{"formula": "amorphous Ge2As3Se5 with one added Cu atom", "case": "charge state +1, averaged over cells", "xc": "DD-PBE0 on r²SCAN geometries", "remark": "not checked against measurements; a learned potential made the glass; the guest binds to a flaw of the glass in some cells", "barrier for 10 Å migration out of its deepest site [eV]": 0.86}
{"formula": "an extra Na atom in organosilicate glass (SiCOH) with one methyl group to each Si", "case": "charge +1, mean over cells", "xc": "r²SCAN+rVV10 on r²SCAN geometries", "remark": "not checked against measurements; the glass is a bond-switching model", "barrier for 10 Å migration out of its deepest site [eV]": 0.77}
{"formula": "an extra Na atom in hydrogenated amorphous silicon carbonitride (SiCN:H) with 39% H", "case": "charge +1, mean over cells", "xc": "r²SCAN+rVV10 on r²SCAN geometries", "remark": "not checked against measurements; the glass is a bond-switching model", "barrier for 10 Å migration out of its deepest site [eV]": 0.85}
{"formula": "an extra Al atom in amorphous ZnSnO3", "case": "charge +3, mean over cells", "xc": "HSE06 on r²SCAN geometries", "remark": "not checked against measurements; a learned potential made the glass", "barrier for 10 Å migration out of its deepest site [eV]": 2.64}
{"formula": "an extra Na atom in amorphous Ta2O5", "case": "charge +1, mean over cells", "xc": "r2SCAN", "remark": "not checked against measurements; a learned potential made the glass", "barrier for 10 Å migration out of its deepest site [eV]": 1.52}
{"formula": "single Zn interstitial in densified amorphous SiO2", "case": "charge state 0, averaged over cells", "xc": "DD-PBE0 on r²SCAN geometries", "remark": "not checked against measurements; the glass is a bond-switching model", "barrier for 10 Å migration out of its deepest site [eV]": 1.90}
{"formula": "Ru interstitial in carbon-doped oxide (SiCOH) with CH3:Si = 2:3", "case": "charge state 0, averaged over cells", "xc": "PBEsol on r²SCAN geometries", "remark": "not checked against measurements; the glass is a bond-switching model; a saddle is unconfirmed; a lower path may be missing", "barrier for 10 Å migration out of its deepest site [eV]": 3.25}
{"formula": "an extra Cu atom in amorphous HfO2", "case": "charge 0, mean over cells", "xc": "r²SCAN+rVV10 on r²SCAN geometries", "remark": "not checked against measurements; a learned potential made the glass; charge or spin leaves the guest in some cells; a lower path may be missing; a saddle is unconfirmed; an electronic state is unsure", "barrier for 10 Å migration out of its deepest site [eV]": 1.93}
{"formula": "amorphous AlN with one added Al atom", "case": "charge state +3, averaged over cells", "xc": "r2SCAN", "remark": "not checked against measurements; a learned potential made the glass; a lower path may be missing", "barrier for 10 Å migration out of its deepest site [eV]": 3.65}
{"formula": "amorphous Na2Si2O5 with one added Li atom", "case": "charge state +1, averaged over cells", "xc": "r²SCAN+rVV10 on r²SCAN geometries", "remark": "not checked against measurements; a learned potential made the glass", "barrier for 10 Å migration out of its deepest site [eV]": 1.25}
{"formula": "an extra Li atom in hydrogenated amorphous silicon nitride (SiN:H) with 20% H", "case": "charge 0, mean over cells", "xc": "PBEsol on r²SCAN geometries", "remark": "not checked against measurements; the glass is a bond-switching model; charge or spin leaves the guest in some cells; the guest binds to a flaw of the glass in some cells", "barrier for 10 Å migration out of its deepest site [eV]": 1.09}
{"formula": "extra Na atom in organosilicate glass (SiCOH) with CH2 as a quarter of its bridges", "case": "charge state 0, averaged over cells", "xc": "r²SCAN+rVV10 on r²SCAN geometries", "remark": "not checked against measurements; the glass is a bond-switching model; charge or spin leaves the guest in some cells", "barrier for 10 Å migration out of its deepest site [eV]": 0.65}
{"formula": "amorphous GeO2 with one added Li atom", "case": "charge state +1, averaged over cells", "xc": "HSE06 on r²SCAN geometries", "remark": "not checked against measurements; a learned potential made the glass", "barrier for 10 Å migration out of its deepest site [eV]": 0.77}
{"formula": "amorphous Al2O3 with one added Na atom", "case": "charge state +1, averaged over cells", "xc": "DD-PBE0 on r²SCAN geometries", "remark": "not checked against measurements; a learned potential made the glass; a lower path may be missing", "barrier for 10 Å migration out of its deepest site [eV]": 2.84}
{"formula": "an extra Cu atom in hydrogenated amorphous silicon nitride (SiN:H) with 20% H", "case": "charge +1, mean over cells", "xc": "HSE06 on r²SCAN geometries", "remark": "not checked against measurements; the glass is a bond-switching model; the guest binds to a flaw of the glass in some cells", "barrier for 10 Å migration out of its deepest site [eV]": 1.36}
{"formula": "amorphous Al3O3N with one added Cu atom", "case": "charge state +1, averaged over cells", "xc": "PBEsol on r²SCAN geometries", "remark": "not checked against measurements; a learned potential made the glass", "barrier for 10 Å migration out of its deepest site [eV]": 2.40}
{"formula": "an extra Cu atom in fluorosilicate glass (SiOF) with 7% F", "case": "charge +1, mean over cells", "xc": "HSE06 on r²SCAN geometries", "remark": "not checked against measurements; the glass is a bond-switching model", "barrier for 10 Å migration out of its deepest site [eV]": 0.62}
{"formula": "one extra Ga atom in amorphous SiC:H containing 42% H", "case": "charge state 0, averaged over cells", "xc": "PBEsol on r²SCAN geometries", "remark": "not checked against measurements; the glass is a bond-switching model; charge or spin leaves the guest in some cells", "barrier for 10 Å migration out of its deepest site [eV]": 1.95}
{"formula": "tin interstitial in hydrogenated SiCN glass, 39 at.% hydrogen", "case": "charge state 0, averaged over cells", "xc": "r2SCAN", "remark": "not checked against measurements; the glass is a bond-switching model; a lower path may be missing; an electronic state is unsure", "barrier for 10 Å migration out of its deepest site [eV]": 2.68}
{"formula": "amorphous Nb2O5 with one added Li atom", "case": "charge state +1, averaged over cells", "xc": "DD-PBE0 on r²SCAN geometries", "remark": "not checked against measurements; a learned potential made the glass", "barrier for 10 Å migration out of its deepest site [eV]": 0.82}
{"formula": "an extra Na atom in amorphous Na2Si2O5", "case": "charge +1, mean over cells", "xc": "PBEsol on r²SCAN geometries", "remark": "not checked against measurements; a learned potential made the glass", "barrier for 10 Å migration out of its deepest site [eV]": 0.90}
{"formula": "added Ba atom in a-SiN:H (H content 20 at.%)", "case": "charge state 0, averaged over cells", "xc": "HSE06 on r²SCAN geometries", "remark": "not checked against measurements; the glass is a bond-switching model; a lower path may be missing; may be too low, as a lower state was found", "barrier for 10 Å migration out of its deepest site [eV]": 4.03}
{"formula": "Mg interstitial in carbon-doped oxide (SiCOH) with CH3:Si = 2:3", "case": "charge state +2, averaged over cells", "xc": "r2SCAN", "remark": "not checked against measurements; the glass is a bond-switching model; a saddle is unconfirmed", "barrier for 10 Å migration out of its deepest site [eV]": 2.02}
{"formula": "an extra Li atom in amorphous SiOₓ with x = 1.5", "case": "charge +1, mean over cells", "xc": "r2SCAN", "remark": "not checked against measurements; the glass is a bond-switching model", "barrier for 10 Å migration out of its deepest site [eV]": 0.60}
{"formula": "amorphous InGaZnO4 with one added Mo atom", "case": "charge state +5, averaged over cells", "xc": "r2SCAN", "remark": "not checked against measurements; a learned potential made the glass; charge or spin leaves the guest in some cells; a saddle is unconfirmed; a lower path may be missing", "barrier for 10 Å migration out of its deepest site [eV]": 6.92}
{"formula": "amorphous Nb2O5 with one added Ru atom", "case": "charge state +3, averaged over cells", "xc": "PBEsol on r²SCAN geometries", "remark": "not checked against measurements; a learned potential made the glass", "barrier for 10 Å migration out of its deepest site [eV]": 2.36}
{"formula": "amorphous Al2O3 with one added Ca atom", "case": "charge state +2, averaged over cells", "xc": "r2SCAN", "remark": "not checked against measurements; a learned potential made the glass; may be too low, as a lower state was found", "barrier for 10 Å migration out of its deepest site [eV]": 4.04}
{"formula": "amorphous HfSiO4 with one added Ir atom", "case": "charge state +1, averaged over cells", "xc": "HSE06 on r²SCAN geometries", "remark": "not checked against measurements; a learned potential made the glass", "barrier for 10 Å migration out of its deepest site [eV]": 2.46}
{"formula": "amorphous InGaZnO4 with one added K atom", "case": "charge state +1, averaged over cells", "xc": "PBEsol on r²SCAN geometries", "remark": "not checked against measurements; a learned potential made the glass; a lower path may be missing", "barrier for 10 Å migration out of its deepest site [eV]": 2.81}
{"formula": "amorphous TiO2 with one added Li atom", "case": "charge state +1, averaged over cells", "xc": "HSE06 on r²SCAN geometries", "remark": "not checked against measurements; a learned potential made the glass", "barrier for 10 Å migration out of its deepest site [eV]": 1.28}
{"formula": "zinc interstitial in hydrogenated SiCN glass, 39 at.% hydrogen", "case": "charge state 0, averaged over cells", "xc": "r²SCAN+rVV10 on r²SCAN geometries", "remark": "not checked against measurements; the glass is a bond-switching model", "barrier for 10 Å migration out of its deepest site [eV]": 2.12}
{"formula": "interstitial Na atom in sp²-bonded a-BN", "case": "charge state +1, averaged over cells", "xc": "r²SCAN+rVV10 on r²SCAN geometries", "remark": "not checked against measurements; the glass is a bond-switching model", "barrier for 10 Å migration out of its deepest site [eV]": 1.60}